DFT results

At the SevenNet-l3i5 (machine-learned potential) level, Sn2TiNbO6 (P4/mmm) shows a formation enthalpy of -2.04 eV/atom.

According to PBE, SnPbHf2O6 (Amm2) has a formation enthalpy of -2.48 eV/atom.

At the vdW-DF-C09 level, GeAsSbSe$_4$ (R3m) shows a formation enthalpy of -0.08 eV/atom.

At the revTPSS level, Al$_4$NiPtCo$_2$ (P4/mmm) (remark: doubtful: it includes the strain energy of another functional's geometry) shows a formation enthalpy of -0.69 eV/atom.